Formula & System & Functional & Remark & Minimum bond distance r$_{min}$(Mo–O) [Å] & Longest Mo-O bond distance [Å] & Smallest bonded Mo–Mo distance [Å] & Longest Mo–Mo bond [Å] & Length of the Mo-C bond to the adsorbed species [Å] \\
\hline
Mo(110) surface with a 1/2 ML (2×1) oxygen overlayer in threefold sites & surface Mo atom (bonded to 2 O and 10 Mo, and to C of the adsorbate; 1.1 Å below the adsorbate-free surface's top heavy atom) beside reacted AlMe2(OiPr) (split into C4H10AlO (on Mo and O) and CH3 (on Mo)), 0.89 nm⁻² coverage & r2SCAN+rVV10 & other products may be lower & 2.06 & 2.08 & 2.61 & 3.17 & 2.46 \\